Computed values

Within r²SCAN with a full core hole, the O atom (of those within 4 Å) whose 1s level changes most at an O vacancy (charge +2) in a-InGaO (In:Ga = 1:1) (remark: such values missed their lab check; a learned potential made the glass; some sites aren't minima in HSE06; some sites include a lasting rearrangement of the glass) is found to have a highest of 38 site-resolved oxygen K-edge absorption centroids (taken from 528 to 548 eV, spectra broadened by 1 eV and calibrated to the experimental ZnO peak) of 539.25 eV, a site-to-site variation (1σ) in the O K-edge XAS centroid energy across 38 sites of 0.28 eV, an O K-edge XAS centroid (528–548 eV, 1 eV broadening, calibrated to the measured ZnO peak), averaged over the 10 sites bonded to 2 In and 1 Ga of 538.39 eV, an O K-edge XAS centroid (528–548 eV, 1 eV broadening, calibrated to the measured ZnO peak), averaged over the 3 sites bonded to 2 In and 2 Ga of 538.50 eV, a centroid of the O K-edge X-ray absorption spectrum between 528 and 548 eV, broadened by 1 eV, aligned to the experimental peak of ZnO and averaged over the 3 sites where O is coordinated by 3 In of 538.44 eV and an O K-edge XAS centroid (528–548 eV, 1 eV broadening, calibrated to the measured ZnO peak), averaged over the 9 sites bonded to 3 In and 1 Ga of 538.32 eV.
Within r²SCAN with a full core hole, a hydroxyl's O at interstitial H (charge +1) in amorphous mixed oxide of indium, gallium and zinc in the atomic proportions 2:2:1 (remark: such values missed their lab check; a learned potential made the glass; some sites include a lasting rearrangement of the glass) is found to have a 33-site mean of the normalised first moment M_1/M_0 of the O K-edge XAS (528–548 eV integration window, 1 eV broadening, calibrated against the measured ZnO peak) of 539.44 eV, a center of gravity of the O K-edge absorption spectrum between 528 and 548 eV (broadened by 1 eV, calibrated against the measured peak of ZnO, lowest of 33 sites) of 538.98 eV, a highest of 33 site-resolved oxygen K-edge absorption centroids (taken from 528 to 548 eV, spectra broadened by 1 eV and calibrated to the experimental ZnO peak) of 540.16 eV, a site-to-site variation (1σ) in the O K-edge XAS centroid energy across 33 sites of 0.26 eV and a centroid of the O K-edge X-ray absorption spectrum between 528 and 548 eV, broadened by 1 eV, aligned to the experimental peak of ZnO and averaged over the 3 sites where O is coordinated by 2 Ga of 539.72 eV.